Calculated properties

LAK on r²SCAN geometries predicts that an In atom (bonded to 5 O; 2.80 Å from the defect) at interstitial H (charge -1; as a hydroxyl; nearest metals Zn at 2.4 Å, Ga at 2.5 Å, In at 2.6 Å, In at 2.7 Å and In at 2.8 Å) in amorphous In-Ga-Zn oxide (In:Ga:Zn = 5:1:3) (remark: such values missed their lab check, which had only other elements; a learned potential made the glass; metals trap two of the electrons, and in HSE06 such forms are almost never as stable as charge +1; the sign means little, as η is near 1) has a ¹¹⁵In quadrupole coupling C_Q (eQV_zz/h) of 39 MHz.

CCSD(T) with measured sublimation enthalpies and rev-vdW-DF2's formation energy of the solid predicts that the reaction Ti(N(CH3)2)2Cl2(g) + 3 Al(CH3)3(g) → Al3Ti(s) + 2 CH3NCH2(g) + 9/2 C2H6(g) + 2 HCl(g) has an enthalpy change of the reaction at 298 K of 1.79 eV.

ωB97M-V//PBE0-D3(BJ) gives the gas-phase reaction AlH2(Me-amd) → AlH(CH3NC(CH2)NCH3) + H2 (Me-amd: N,N'-dimethylacetamidinate) (remark: this method missed its lab check) a heat of reaction, ΔH, at 298 K of 156.6 kJ/mol.

transition-state theory on optB88-vdW//r²SCAN+rVV10 predicts that the reaction O-H* + GeCl4 → O-GeCl3* + HCl on amorphous Al2O3 surface with an OH density of 7.2 nm⁻² (A = 1.11 nm², P = 10 Pa) (remark: not checked against measurements; one patch of a glass that a learned potential made; the slab has a lower form) has an E_a,des of the gaseous product at 250 °C (Arrhenius) of 0.37 eV and a log10[k_des(product) (s⁻¹)] at 250 °C of 10.8.

r²SCAN ΔSCF gives an O atom (bonded to 3 Hf at 1.99 to 2.12 Å; 3.0 Å from the defect's centre; 4.3 Å into the monoclinic HfO2(001) from the electrode's outer plane) at Al on Hf's site (2.8 Å into the monoclinic HfO2(001) from the electrode's outer plane) in a stack of Ti3AlC(001)/m-HfO2(001)/Ti3AlC(001) stack (remark: atoms' shifts narrowly missed their lab check; one small model of the interface; the stack's own moments are left out; the shift's zero is unsure by a few tenths of an eV) an O 1s core-level shift relative to the mean binding energy 3 to 5.5 Å from the metal in defect-free monoclinic HfO2(001) of -0.46 eV.

r2SCAN predicts that a Si dangling bond (backed by three Si, a centre of the Pb family) near the interface of Si(001)/Si2N2O system (0.8 Å into the Si from interface 1, total charge 0, reaction: Si• + NH3 → Si-NH2 + H) (remark: one path at one site in one model; the released atom ends up bonded, not free; the bonds that change differ from those named; not checked against measurements) has a saddle-point energy relative to the neutral dangling bond and NH3 at infinite separation of 1.33 eV.

r²SCAN+rVV10 predicts that antipolar orthorhombic (Pbca) ZrO2 with Y on 12.5% of the cation sites and compensating vacancies on 3.12% of the O sites, with the dopants filling adjacent cation planes in turn, normal to the polar phase's c axis (unstrained Zr28Y4O62 supercell) has an effective coordination number of Y of 6.7, an average bond length of Y of 2.290 angstrom, an effective coordination number of Zr of 6.6, an average bond length of Zr of 2.144 angstrom, an effective coordination number of O of 3.4 and an average bond length of O of 2.156 angstrom.

optB88-vdW//r²SCAN+rVV10 gives the reaction MoCl5 → MoCl4* + Cl* at a full inhibitor layer of 1-hexyne (bound by BuCCH → C6H9* + ½ H2; 5.6 per nm²) on pristine TiN(100) (1.78 nm² periodic slab model) (remark: not checked against measurements; the inhibitors move aside, over an unknown barrier) a reaction energy before product desorption, relative to the separated reactants of -2.75 eV.

r²SCAN+rVV10 predicts that Ca-substituted perovskite SrTiO3 (6 Ca on Sr sites per 8 formula units) (single quasirandom supercell, fully relaxed at zero pressure, P42mc phase, pseudocubic lattice parameters a ≤ b ≤ c) (remark: not checked against measurements; the perovskite cell's tilts and polarity may come from its cation order; the cell is polar, so this may be a frozen ferroelectric's response; omits the quantum motion that keeps real SrTiO3 non-polar; includes local shifts around the defects) has an ionic polarization P_ion (nominal charges) of 23.1 μC cm⁻².

r²SCAN+rVV10//rev-vdW-DF2 predicts that gaseous Zn2(C6H14NO)2(Et)2 in the saturated vapor over solid Zn2(C6H14NO)2(Et)2 (C6H14NO has SMILES CC([O-])CCN(C)C) (P-1 phase, molecular solid, 2 formula units in each primitive cell) (remark: the same calculation in rev-vdW-DF2 missed its lab check on differences between like compounds; melting and decomposition are ignored; the volume may be wrong, to judge by measurements) has an amount fraction at the temperature at which the equilibrium vapour pressure is 1 Torr of 1.

r²SCAN+rVV10 predicts that the reaction MoCl5 → MoCl5* (between the inhibitors) at a full inhibitor layer of acetylacetone (enol) (bound by Hacac → C5H7O2* + ½ H2; 2.5 per nm²) on bare Ru(0001) slab (1.57 nm² periodic slab model) (remark: not checked against measurements; the inhibitors move aside, over an unknown barrier) has a reaction energy before product desorption, relative to the separated reactants of -3.39 eV.

r²SCAN + T-matrix and Boltzmann transport gives a Te-on-C substitution in 4H-carborundum (space group #186) (4H, C(k) site, q = +2, free-carrier scattering neglected, directionally averaged) (remark: this method missed its lab check on dopants that give free carriers; the defect's scattering is probably a little low) a lattice heat conductivity for 1 × 10¹⁷ defects per cubic centimetre at 300 K of 423 W/(m·K), a lattice thermal conductivity at 300 K for a defect concentration of 1 × 10¹⁸ cm⁻³ of 390 W/(m·K), a 300 K lattice thermal conductivity at a defect density of 1E19 cm-3 of 295 W/(m·K) and a lattice thermal conductivity (LTC) with 1 × 10^20 defects/cm^3 at T = 300 K of 140 W/(m·K).